crystal, symmetry, case, theory, remark, γ_surf [J/m2]
Nb2Te3, "C2/m, No. 12", "(100) face, 12.4-Å-thick slab", DFT-LDA, doubtful: it includes the strain energy of another functional's geometry, 0.2
InSbSe2, "R-3m, No. 166", "(11-20) face, 10.4-Å-thick slab", r²SCAN, -, 0.4